Computed values

HISS gives hydrogen interstitial close to the amorphous HfO2/amorphous InGaZn4O7 interface (depth of 0.5 Å in amorphous InGaZn4O7 from interface 2, 1 O neighbor(s) in charge state +1, 2 Zn neighbor(s) in charge state -1) (remark: one site in one model; shallow levels aren't counted) a thermodynamically stable charge state for all Fermi levels in the gap of amorphous InGaZn4O7 of 1 e.